DFT results

Sc₉MgIn₂ in P4/mmm, #123; r2SCAN meta-GGA (remark: metallic, and in good metals electrons carry most of the heat); Pugh ratio (K/G) 1.53; vl 5.42 km/s; shear-wave speed cs 3.20 km/s; average speed of sound 3.55 km/s; Debye temperature (ΘD) 368 K; theoretical minimum κL 0.80 W m-1 K-1
cubic Laves phase PuAl₂; r2SCAN meta-GGA (remark: metallic, and in good metals electrons carry most of the heat); Pugh ratio (K/G) 1.44; vl 4.26 km/s; shear-wave speed cs 2.56 km/s; average speed of sound 2.83 km/s; Debye temperature (ΘD) 311 K; theoretical minimum κL 0.71 W m-1 K-1
PdAsSe₄ in P2/m, #10; r2SCAN+rVV10 (remark: metallic, and in good metals electrons carry most of the heat); Pugh ratio (K/G) 1.93; vl 3.36 km/s; shear-wave speed cs 1.86 km/s; average speed of sound 2.07 km/s; Debye temperature (ΘD) 220 K; theoretical minimum κL 0.50 W m-1 K-1
CaMg₇ in P6̄m2, #187; r2SCAN meta-GGA (remark: metallic, and in good metals electrons carry most of the heat); Pugh ratio (K/G) 3.15; vl 5.28 km/s; shear-wave speed cs 2.49 km/s; average speed of sound 2.80 km/s; Debye temperature (ΘD) 286 K; theoretical minimum κL 0.67 W m-1 K-1
double perovskite Sm₂MgIrO₆; r2SCAN meta-GGA; Pugh ratio (K/G) 2.54; vl 5.65 km/s; shear-wave speed cs 2.87 km/s; average speed of sound 3.22 km/s; Debye temperature (ΘD) 420 K; theoretical minimum κL 1.2 W m-1 K-1
MnPdPtO₆ in P3̄1c, #163; r2SCAN meta-GGA; Pugh ratio (K/G) 1.90; vl 6.77 km/s; shear-wave speed cs 3.77 km/s; average speed of sound 4.19 km/s; Debye temperature (ΘD) 580 K; theoretical minimum κL 1.7 W m-1 K-1
ScMg5Ga6 in Immm; r2SCAN meta-GGA (remark: metallic, and in good metals electrons carry most of the heat); Pugh ratio (K/G) 1.91; vl 4.81 km/s; shear-wave speed cs 2.67 km/s; average speed of sound 2.98 km/s; Debye temperature (ΘD) 336 K; theoretical minimum κL 0.81 W m-1 K-1
Sm3SbO7 in Cmcm; r2SCAN meta-GGA; Pugh ratio (K/G) 1.85; vl 6.21 km/s; shear-wave speed cs 3.48 km/s; average speed of sound 3.87 km/s; Debye temperature (ΘD) 478 K; theoretical minimum κL 1.3 W m-1 K-1
CuNbO₃ in P2₁/c, #14; r2SCAN meta-GGA; Pugh ratio (K/G) 3.52; vl 6.44 km/s; shear-wave speed cs 2.92 km/s; average speed of sound 3.30 km/s; Debye temperature (ΘD) 440 K; theoretical minimum κL 1.4 W m-1 K-1
La₈IrIn₃ in P6₃mc, #186; r2SCAN meta-GGA (remark: metallic, and in good metals electrons carry most of the heat); Pugh ratio (K/G) 2.26; vl 3.00 km/s; shear-wave speed cs 1.58 km/s; average speed of sound 1.77 km/s; Debye temperature (ΘD) 166 K; theoretical minimum κL 0.34 W m-1 K-1
Sc3Rh3GeAs2 in P-62m; r2SCAN meta-GGA (remark: metallic, and in good metals electrons carry most of the heat); Pugh ratio (K/G) 2.41; vl 5.70 km/s; shear-wave speed cs 2.94 km/s; average speed of sound 3.30 km/s; Debye temperature (ΘD) 387 K; theoretical minimum κL 1.0 W m-1 K-1
Zr3Pd12In in P4/mmm; r2SCAN meta-GGA (remark: metallic, and in good metals electrons carry most of the heat); Pugh ratio (K/G) 2.19; vl 5.15 km/s; shear-wave speed cs 2.74 km/s; average speed of sound 3.06 km/s; Debye temperature (ΘD) 362 K; theoretical minimum κL 0.93 W m-1 K-1